Computed values

Q: What does DFT-r2SCAN give for Ca2LaInS4 (space group P2/m)?
A: The distance from indium to the closest atom in its first coordination shell is 3.031 Å and the longest In bond length in the first coordination shell is 3.097 Å.